Simulation summary

compound & symmetry & case & method & remark & result \\
\hline
alpha-Al$_2$O$_3$ & - & calcium substituting for aluminum (Ca$_{\mathrm{Al}}$), charge -1, no free-carrier scattering, 1e20 defects/cm³, averaged over directions & HSE06 (partly with r2SCAN force constants) + T-matrix and Boltzmann transport & the same calculation in r2SCAN missed its lab check on dopants that give free carriers & lattice thermal conductivity κ$_L$ at room temperature in the mass-only approximation for defect scattering 36.6 W/mK \\
4H-SiC & - & silver substituting for carbon (Ag$_{\mathrm{C}}$), 4H polytype, hexagonal (h) C site, charge +3, no free-carrier scattering, 1e20 defects/cm³ & HSE06 (partly with r2SCAN force constants) + T-matrix and Boltzmann transport & the same calculation in r2SCAN missed its lab check on dopants that give free carriers; the defect's scattering is probably a little low; from a small supercell, whose images affect the defect strongly & in-plane (⊥ c) lattice thermal conductivity at room temperature 154 W/mK; κ$_L$ ∥ c at room temperature 144 W/mK \\
ZnInGaO$_4$ & R3m & antimony substituting for gallium (Sb$_{\mathrm{Ga}}$), ordered model, neutral, 1e20 defects/cm³ & r2SCAN + T-matrix and Boltzmann transport & this method missed its lab check; the real, disordered material conducts heat much less well; rough, as an atom is too loosely held to be harmonic & in-plane (⊥ c) lattice thermal conductivity at room temperature 15.5 W/mK; κ$_L$ ∥ c at room temperature 12.0 W/mK \\
cubic BAs & F$\bar{4}$3m & germanium substituting for boron (Ge$_{\mathrm{B}}$), charge +1, no free-carrier scattering, 1e20 defects/cm³ & PBEsol (partly with r2SCAN force constants) + T-matrix and Boltzmann transport & the same calculation in r2SCAN missed its lab check on dopants that give free carriers; from a small supercell, whose images affect the defect strongly & lattice thermal conductivity κ$_L$ at room temperature in the mass-only approximation for defect scattering 236 W/mK; κ$_L$ (300 K, defect IFC perturbation only) 280 W/mK \\
cubic diamond (C) & - & interstitial boron atom (B$_{\mathrm{i}}$), neutral, 1 unpaired electron & HSE06 (partly with r2SCAN force constants) + T-matrix and Boltzmann transport & the same calculation in r2SCAN missed its lab check; leaves out scattering by the defect's spin or reorientation; from a small supercell, whose images affect the defect strongly & lattice heat conductivity for 1 × 10¹⁷ defects per cubic centimetre at room temperature 2600 W/mK; phononic thermal conductivity at room temperature with 1 × 10¹⁸ defects per cubic centimeter 2440 W/mK; lattice heat conductivity for 1 × 10¹⁹ defects per cubic centimeter at room temperature 1700 W/mK; lattice thermal conductivity (LTC) with 1 × 10^20 defects/cm^3 at room temperature 719 W/mK; lattice part of the thermal conductivity at room temperature with 1 × 10²¹ defects per cm³ 257 W/mK \\
diamond cubic Si & Fd-3m & N on Si's site, charge +1, no free-carrier scattering, 1e20 defects/cm³ & HSE06 (partly with r2SCAN force constants) + T-matrix and Boltzmann transport & the same calculation in r2SCAN missed its lab check on dopants that give free carriers & lattice thermal conductivity κ$_L$ at room temperature in the mass-only approximation for defect scattering 158 W/mK; κ$_L$ (300 K, defect IFC perturbation only) 132 W/mK \\
bixbyite In2O3 & Ia-3 & F on O's site, charge +1, no free-carrier scattering & PBEsol (partly with r2SCAN force constants) + T-matrix and Boltzmann transport & the same calculation in r2SCAN missed its lab check on dopants that give free carriers; the defect's scattering is probably a little low; the change in the bonds probably reaches beyond the atoms calculated & lattice heat conductivity for 1 × 10¹⁷ defects per cubic centimetre at room temperature 12.8 W/mK; phononic thermal conductivity at room temperature with 1 × 10¹⁸ defects per cubic centimeter 12.8 W/mK; lattice heat conductivity for 1 × 10¹⁹ defects per cubic centimeter at room temperature 12.8 W/mK; lattice thermal conductivity (LTC) with 1 × 10^20 defects/cm^3 at room temperature 12.4 W/mK; lattice part of the thermal conductivity at room temperature with 1 × 10²¹ defects per cm³ 10.5 W/mK \\
alpha-Ga$_2$O$_3$ & R$\bar{3}$c & nitrogen substituting for oxygen (N$_{\mathrm{O}}$), charge -1, no free-carrier scattering, averaged over directions & HSE06 (partly with r2SCAN force constants) + T-matrix and Boltzmann transport & the same calculation in r2SCAN missed its lab check on dopants that give free carriers; the defect's scattering is probably a little low & lattice heat conductivity for 1 × 10¹⁷ defects per cubic centimetre at room temperature 14.7 W/mK; phononic thermal conductivity at room temperature with 1 × 10¹⁸ defects per cubic centimeter 14.7 W/mK; lattice heat conductivity for 1 × 10¹⁹ defects per cubic centimeter at room temperature 14.7 W/mK; lattice thermal conductivity (LTC) with 1 × 10^20 defects/cm^3 at room temperature 14.4 W/mK; lattice part of the thermal conductivity at room temperature with 1 × 10²¹ defects per cm³ 12.3 W/mK \\